First-principles data

## Ga3Al3Sb4As2 (P3m1)
DFT (PBEsol) results
lowest zone-centre optic mode frequency (negative when imaginary): 30.33 cm^-1
average lattice thermal conductivity at 300 K: 21.64 W/(m K)
phonon thermal conductivity perpendicular to the c-axis at 300 K: 24.50 W/(m K)
orientation-averaged phonon thermal conductivity at 300 K for isotopically pure material: 21.96 W/(m K)

## In2Ga2SSe3 (Pm), -2% biaxial strain in the (001) plane
HSE06+D3(BJ) results
lowest zone-centre optic mode frequency (negative when imaginary): 49.31 cm^-1

## Ba3InO (Pm-3m)
LDA+U results
lowest zone-centre optic mode frequency (negative when imaginary): 25.82 cm^-1

## Mg2Cd2SeS3 (P1)
DFT (PBEsol) results
lowest zone-centre optic mode frequency (negative when imaginary): 38.38 cm^-1
average electronic part of the relative permittivity: 5.707
orientationally averaged refractive index in the long-wavelength limit: 2.389

## Pt4Si3Ge (Pm), -3% uniaxial strain along [001]
r2SCAN meta-GGA results
lowest zone-centre optic mode frequency (negative when imaginary): -33.26 cm^-1

## Be2CdHgSe4 (I-4)
r2SCAN meta-GGA results
lowest zone-centre optic mode frequency (negative when imaginary): 47.32 cm^-1

## InGa3AlN5 (R3m), -1.6% biaxial strain in the (0001) plane
DFT (PBEsol) results
lowest zone-centre optic mode frequency (negative when imaginary): 65.33 cm^-1

## TiVGaAl (Pmmm)
HSE06 hybrid DFT results
lowest zone-centre optic mode frequency (negative when imaginary): 189.2 cm^-1

## BaAg2GeSSe3 (P1)
HSE06 hybrid DFT results
lowest zone-centre optic mode frequency (negative when imaginary): 28.93 cm^-1

## Zn6SnO8 (Fm-3m)
optPBE-vdW results
lowest zone-centre optic mode frequency (negative when imaginary): 49.59 cm^-1

## Ti2Ag (I4/mmm)
DFT (PBEsol) results
lowest zone-centre optic mode frequency (negative when imaginary): 130.7 cm^-1

## Ti2Rh (I4/mmm), -1% biaxial strain in the (100) plane
r2SCAN meta-GGA results
lowest zone-centre optic mode frequency (negative when imaginary): 178.2 cm^-1

## Ge2Si3C2 (R3m), at 2 GPa
r2SCAN meta-GGA results
lowest zone-centre optic mode frequency (negative when imaginary): 56.38 cm^-1

## SbGaTe3 (P21/m)
r2SCAN+D3(BJ) results
lowest zone-centre optic mode frequency (negative when imaginary): 21.19 cm^-1

## Li2TlPBr6 (R-3)
HSE06 hybrid DFT results
lowest zone-centre optic mode frequency (negative when imaginary): -38.10 cm^-1

## Ba3Mg2Cu2As4 (P-3m1)
PET-MAD-S 1.6 (machine-learned potential) results
lowest zone-centre optic mode frequency (negative when imaginary): 47.95 cm^-1

## MgPtCuIn (F-43m)
DFT (PBEsol) results
lowest zone-centre optic mode frequency (negative when imaginary): 88.89 cm^-1

## BeZnS2 (P-4m2), at 6 GPa
DFT (PBEsol) results
lowest zone-centre optic mode frequency (negative when imaginary): 139.5 cm^-1
average lattice thermal conductivity at 300 K: 36.12 W/(m K)
phonon thermal conductivity perpendicular to the c-axis at 300 K: 40.02 W/(m K)
lattice contribution to the c-axis thermal conductivity at 300 K: 28.33 W/(m K)
orientation-averaged phonon thermal conductivity at 300 K for isotopically pure material: 40.48 W/(m K)

## VWB4 (Immm)
PET-OMat-S (machine-learned potential) results
lowest zone-centre optic mode frequency (negative when imaginary): 158.2 cm^-1

## BeHgZnSe3 (Imm2), on the lattice of BeHgZnS3
PET-OMat-S (machine-learned potential) results
lowest zone-centre optic mode frequency (negative when imaginary): -37.29 cm^-1

## NbMo2 (Cmcm), at 4 GPa
r2SCAN meta-GGA results
lowest zone-centre optic mode frequency (negative when imaginary): 144.1 cm^-1

## NiAuAgIn (I-4m2)
DFT (PBEsol) results
remark: doubtful: differences from other cells or methods may come from unequal k-meshes, smearings or other settings
lowest zone-centre optic mode frequency (negative when imaginary): 110.0 cm^-1

## magnesium metavanadate (C2/m), +1.6% biaxial strain in the (001) plane, other dimensions held
DFT (PBEsol) results
remark: doubtful: this method may have relaxed the cell to another structure than the given one
lowest zone-centre optic mode frequency (negative when imaginary): 75.59 cm^-1
average electronic part of the relative permittivity: 4.032

## Sc3Zn2Ga (P-3m1)
r2SCAN meta-GGA results
lowest zone-centre optic mode frequency (negative when imaginary): 102.1 cm^-1

## Y2BiO2 (I4/mmm), +2.4% biaxial strain in the (100) plane
rev-vdW-DF2 results
lowest zone-centre optic mode frequency (negative when imaginary): 52.60 cm^-1

## Ta2SiC (Immm)
PET-MAD-S 1.6 (machine-learned potential) results
lowest zone-centre optic mode frequency (negative when imaginary): -94.66 cm^-1

## CoPdCu2In (P3m1)
DFT (PBEsol) results
remark: not the ground state
lowest zone-centre optic mode frequency (negative when imaginary): 86.62 cm^-1

## K2Li2SnTe4 (Fmm2), +2.4% biaxial strain in the (001) plane
r2SCAN meta-GGA results
lowest zone-centre optic mode frequency (negative when imaginary): 48.83 cm^-1
average electronic part of the relative permittivity: 5.556
orientationally averaged refractive index in the long-wavelength limit: 2.357

## W2InGaO8 (Imm2)
DFT (PBEsol) results
lowest zone-centre optic mode frequency (negative when imaginary): 85.21 cm^-1

## MgAgPdAu (Pmmm)
DFT (PBEsol) results
lowest zone-centre optic mode frequency (negative when imaginary): 104.7 cm^-1
electron-phonon coupling constant λ: 0.105
mean free path of electrons at 300 K: 42.38 nm

## In3As2 (R-3m), on the lattice of Sc3As2
DFT (PBEsol) results
lowest zone-centre optic mode frequency (negative when imaginary): 65.03 cm^-1

## TlBiCl6 (P312)
SevenNet-0+D3(BJ) (machine-learned potential) results
lowest zone-centre optic mode frequency (negative when imaginary): 32.17 cm^-1